First-principles data

| crystal | symmetry | theory | states at the Fermi level per eV per atom of its element (Ca 3d) | states at the Fermi level per eV per atom of its element (Pd 4d) | states at the Fermi level per eV per atom of its element (Pt 5d) | states at the Fermi level per eV per atom of its element (Al 3p) |
|---|---|---|---|---|---|---|
| CaPdPtAl5 | Imm2 | r²SCAN | 0.23 | 0.13 | 0.16 | 0.26 |